Calculated properties

With r²SCAN, we obtain for a Zn atom (bonded to 4 O; 3.10 Å from the defect) at an O vacancy holding one H (charge -1; as H on metal; the missing O was bonded to 3 In and 1 Zn; nearest metals In at 2.0 Å, Zn at 2.4 Å, In at 2.4 Å, In at 2.5 Å and Zn at 2.9 Å) in amorphous In-Ga-Zn-O (In:Ga:Zn = 2:1:3) (remark: not checked against measurements; a learned potential made the glass; metals trap two of the electrons, and in HSE06 such forms are almost never as stable as charge +1; includes a lasting rearrangement of the glass; without the cell's charged background, about 0.2 eV higher per unit of positive charge; with the core hole its sign may differ) an initial-state Zn 1s binding-energy shift (relative to its element's mean in the defect-free film) of -0.05 eV and an initial-state Zn 1s binding-energy shift (relative to the same atom without the defect) of 0.08 eV.
With r²SCAN, we obtain for a Zn atom (with a share of the trapped electrons; neighbours O at 1.95, 1.96 and 2.07 Å; nearest metal Zn at 2.45 Å; 1.98 Å from the defect) at an O vacancy holding one H (charge -1; as H on metal; the missing O was bonded to 1 Ga and 3 Zn; nearest metals Zn at 1.7 Å, Ga at 1.9 Å, Zn at 1.9 Å, Zn at 2.0 Å and Zn at 3.5 Å) in amorphous Ga-Zn oxide (Ga:Zn = 1:2) (remark: not checked against measurements; a learned potential made the glass; it may ionize in a larger cell; metals trap two of the electrons, and in HSE06 such forms are almost never as stable as charge +1; without the cell's charged background, about 0.2 eV higher per unit of positive charge; with the core hole its sign may differ) an initial-state Zn 1s binding-energy shift (relative to its element's mean in the defect-free film) of 0.14 eV and an initial-state Zn 1s binding-energy shift (relative to the same atom without the defect) of 0.31 eV.